Calculations on an H atom (neighbours Zn at 1.75 Å (which has 4 O), Ga at 1.80 Å (4 O), In at 2.40 Å (4 O); nearest O at 2.52 and 2.55 Å) at an O vacancy with one H 3.5 Å away (charge 0; as H on metal; the missing O was bonded to 2 In, 1 Ga and 1 Zn; the metals nearest to the vacant site are Zn at 1.9 Å, In at 1.9 Å, Zn at 2.7 Å, In at 2.7 Å and In at 3.5 Å) in a-In–Ga–Zn–O with cation ratio In:Ga:Zn = 4:1:1 with LAK on r2SCAN geometries (remark: not checked against measurements; a learned potential made the glass; it may ionize in a larger cell; this form is never the stable one in HSE06) yield a ¹H isotropic hyperfine coupling constant of 31.6 MHz, a smallest-magnitude eigenvalue of the ¹H hyperfine matrix of 30.0 MHz, an intermediate-magnitude principal value of the ¹H hyperfine tensor of 30.2 MHz and a ¹H hyperfine coupling tensor principal component (largest in magnitude) of 34.6 MHz.

Calculations on an F atom (bonded to Mo; one of 6 alike) of intact adsorbed MoF6 on amorphous SiO2 with 2.1 OSiMe3 and 2.1 OH per nm² (coverage 0.69 per nm²) with HSE06 ΔSCF on r2SCAN+rVV10 geometries (remark: its lab check passed, but had no case like this; one small patch, and a learned potential made the glass; the surface is metastable, as it has a lower form; at best metastable, as a reacted form is lower; less sure, as electrons probably drifted into a level that the hole pulls down) yield a F 1s core-level binding energy (CLBE, from the surface's pre-adsorption vacuum level, aligned to one measured peak) of 690.96 eV.

With r2SCAN+rVV10, we obtain for the band of the antisymmetric Mo-O stretch of O bonded to Mo and Rh (one mode per cell) at the reacting site after the step MoO2Cl2 → MoO2Cl* + Cl* on bare Rh(111) (1.0 nm² cell) (remark: not checked against measurements; the product may have lower forms) an infrared intensity per cell for polarization perpendicular to the surface of 0.0 km/mol.

With PBE0-D3(BJ)/SMD//B3LYP-D4, we obtain for the rupture of the Si–N linkage of Si(NH₂)₂(OH)–NHSiH₃ (a molecular model of silicon nitride) on reaction with the F⁻ ion in water (plus 6 explicit H2O, etchant conc. 1 M, proceeding associatively) (remark: this method missed its lab check; ωB97M-V's Si-N barriers are far below those from measured etch rates) a Gibbs free energy of activation ΔG‡ at 25 °C for the greatest climb from the reactants or any previously reached minimum of 46.4 kJ mol⁻¹ and a base-10 logarithm of the per-bond Eyring rate in s⁻¹ at 25 °C and an etchant concentration of 1 mol L⁻¹ of 4.7.

With LAK on r2SCAN+rVV10 geometries, we obtain for 2H-WSe₂ (space group P63/mmc) with Cl replacing 1.56% of the Se atoms (5.0×10²⁰ cm⁻³) (bulk layered material, ordered neutral dopants, lattice constants fixed at pristine r2SCAN+rVV10 values, SOC neglected) (remark: the same calculation in HSE06 missed its lab check) a theoretical carrier-induced bandgap shift at matched electron density (undoped host, uniform neutralising background) of 0.001 eV, an electron effective mass from the plasma frequency (undoped host in jellium, same n) of 0.556 m₀ and an unscreened ω_p of the jellium-compensated pristine host at equal electron concentration of 1.12 eV.

With HSE06-D3(BJ)//r2SCAN+rVV10, we obtain for the etch step *OH + *OH → *O + H2O(g) (H2O forming from OH and a neighbouring OH; once the site has reacted with 2 HCl) on clean bixbyite Y₂O₃(111) surface (A_cell = 1.94 nm²) (remark: the initial surface may have a lower form) a theoretical pre-reaction bandgap of the thin slab with surface states of 4.38 eV, a highest occupied level of the slab relative to the vacuum level before reaction of -6.49 eV and a slab conduction band minimum (CBM) including surface states, relative to vacuum, before reaction of -2.11 eV.

Calculations on an O atom (bonded to 2 In and 1 Ga; 2.62 Å from the defect) at interstitial H (charge +1; as a hydroxyl; nearest metals Ga at 2.5 Å, In at 2.5 Å, Ga at 2.7 Å, In at 2.7 Å and Ga at 3.0 Å) in amorphous In-Ga oxide (In:Ga = 3:1) with r2SCAN (remark: not checked against measurements; a learned potential made the glass; includes a lasting rearrangement of the glass; without the cell's charged background, about 0.2 eV higher per unit of positive charge; with the core hole its sign may differ) yield an initial-state O 1s core-level binding energy shift relative to the O average in the defect-free film of -0.38 eV and an initial-state oxygen 1s core-electron binding energy minus that of the same atom without the defect of -0.07 eV.

With DD-PBE0 on HSE06 geometries, we obtain for the complex formed by C incorporated on the O sublattice and the H interstitial in o-HfO₂ [#29] (charge 0, spin 1/2, on the O site with 3 Hf at a mean 2.10 Å, about C1 symmetry, nucleus: O with 4 Hf at 2.14 to 2.28 Å and 1 H at 2.34 Å, 2.73 Å from the atom with the most spin) (remark: this charge is never the stable one; the electron may be partly the host's own) an isotropic part of the ¹⁷O hyperfine tensor of -8.03 MHz, an anisotropic ¹⁷O hyperfine coupling constant b (A∥ = a + 2b) of -3.40 MHz, a quadrupolar coupling constant χ of oxygen-17 of -1.43 MHz and a net spin within the atom's Voronoi cell of 0.020 electrons.

With DD-RSH-CAM, we obtain for the Ag interstitial in WO₃ [#14] (remark: this charge state isn't settled) a nearest-neighbour Ag–O distance, charge state +3 of 2.14 angstrom, a nearest-neighbour Ag–O distance, charge state +2 of 2.39 angstrom and a nearest-neighbour Ag–O distance, charge state +1 of 2.42 angstrom.

Calculations on Re incorporated on the C sublattice in zinc-blende SiC (charge state +1, 2 unpaired electrons, off-center Re, free-carrier scattering neglected, defect concentration 1 × 10²⁰ cm⁻³) with r2SCAN + T-matrix and Boltzmann transport (remark: this method missed its lab check on dopants that give free carriers; the defect's scattering is probably a little low; leaves out scattering by the defect's spin or reorientation) yield a lattice thermal conductivity κ_L at 200 K of 162 W/mK, a lattice thermal conductivity κ_L at 400 K of 117 W/mK and a lattice thermal conductivity κ_L at 600 K of 92.0 W/mK.

With PBEsol on HSE06 geometries, we obtain for the complex formed by C incorporated on the O sublattice and Mg incorporated on the Al sublattice in α-Al₂O₃ [#167] (charge -1, spin 1, about C1 symmetry, nucleus: Al with 5 O at 1.87 to 2.01 Å and 1 C at 1.90 Å, 1.9 Å from the atom with the most spin) (remark: the isotropic part lacks core polarization) an isotropic ²⁷Al HFCC of -24.7 MHz and a ²⁷Al dipolar hyperfine coupling b (A_∥ = a_iso + 2b) of 1.37 MHz.

Calculations on a Ga atom (with a share of the trapped electrons; neighbours O at 1.91, 1.94 and 1.95 Å; nearest metal In at 2.72 Å; 3.99 Å from the defect) at an O vacancy holding one H (charge -1; as H on metal; the missing O was bonded to 2 In and 1 Ga; nearest metals Ga at 1.9 Å, In at 2.1 Å, In at 2.3 Å, In at 3.2 Å and Ga at 3.3 Å) in amorphous InGaO_x (In/Ga = 2/1) with r2SCAN ΔSCF (remark: not checked against measurements; a learned potential made the glass; metals trap two of the electrons, and in HSE06 such forms are almost never as stable as charge +1; without the cell's charged background, about 0.2 eV higher per unit of positive charge) yield a ΔE_B(Ga 2p) with respect to the pristine-film Ga average of -0.35 eV.